An ordered alloy with phosphorus at a site fraction x = 1/16 on the ruthenium sublattice of Ru (ruthenium metal) [P6<sub>3</sub>/mmc] (neutral Ru15P cell of symmetry Pm, in tension along [0001], other stresses relaxed) was studied in r2SCAN (remark: run without spin, though a magnetic state lies lower at the highest stress; the cell distorts with no load, and only one orientation of that was followed), where its volume change at 1% tensile strain equals 0.5 %, its volume change at 2.5% tensile strain equals 1.3 %, its volume change at 5% tensile strain equals 2.8 %, its volume change at 7.5% tensile strain equals 4.5 %, its volume change at 8.8% tensile strain equals 5.3 % and its volume change at 10% tensile strain equals 6.1 %.
AlAs (aluminum arsenide) [F-43m] ((100) equi-biaxial tensile straining with free Poisson relaxation perpendicular to the plane) was studied in r2SCAN, where its volume strain ε<sub>V</sub> at 0.8% in-plane biaxial strain equals 0.8 %, its volume strain ε<sub>V</sub> at 2% in-plane biaxial strain equals 2.0 %, its volume strain ε<sub>V</sub> at 4% in-plane biaxial strain equals 3.9 %, its volume strain ε<sub>V</sub> at 6% in-plane biaxial strain equals 5.5 %, its volume strain ε<sub>V</sub> at 8% in-plane biaxial strain equals 6.9 % and its volume strain ε<sub>V</sub> at 10% in-plane biaxial strain equals 8.1 %.
Within r2SCAN, LiTaO<sub>3</sub> (lithium tantalate) [R3c] (LiNbO<sub>3</sub>-type, equibiaxial tensile strain in the (0001) plane, relaxed along the plane normal) is found to have a volume strain ε<sub>V</sub> at 0.8% in-plane biaxial strain of 1.1 %, a volume strain ε<sub>V</sub> at 2% in-plane biaxial strain of 2.9 %, a volume strain ε<sub>V</sub> at 4% in-plane biaxial strain of 5.9 % and a volume strain ε<sub>V</sub> at 6% in-plane biaxial strain of 9.2 %.
CdSe (cadmium selenide) [F-43m] (under uniaxial tension along [100], all other stress components relaxed) was studied in r2SCAN, where its volume change at 15% tensile strain equals 2.2 %, its volume change at 17.5% tensile strain equals 2.7 %, its volume change at 20% tensile strain equals 3.2 %, its volume change at 22.5% tensile strain equals 3.8 % and its volume change at 25% tensile strain equals 4.5 %.
Co (cobalt) [P6<sub>3</sub>/mmc] ((0001)[1-100] shear superimposed on a constant hydrostatic tensile stress of 2 GPa, other stress components relaxed, stress and strain relative to the hydrostatic state) was studied in PBEsol, where its volume strain ε<sub>V</sub> under 14% applied shear strain equals 0.9 %.
Within r2SCAN, Re (rhenium) [P6<sub>3</sub>/mmc] (shear plane (10-10), shear direction [-12-10], remaining stresses zero) (remark: in r2SCAN the structure is unstable, or nearly so, even before it's strained) is found to have a volume strain ε<sub>V</sub> under 15.6% applied shear strain of 0.8 %, a volume strain ε<sub>V</sub> under 17.5% applied shear strain of 0.9 % and a volume strain ε<sub>V</sub> under 21% applied shear strain of 1.1 %.
Y<sub>2</sub>O<sub>3</sub> (yttria) [Ia-3] (bixbyite structure, uniaxial tension along [100], other stresses relaxed) was studied in r2SCAN (remark: past the first instability in r2SCAN), where its volume change at 20% tensile strain equals 9.0 %, its volume change at 20.6% tensile strain equals 9.2 %, its volume change at 21.2% tensile strain equals 9.5 %, its volume change at 22.5% tensile strain equals 9.5 %, its volume change at 23.1% tensile strain equals 9.5 % and its volume change at 23.8% tensile strain equals 9.5 %.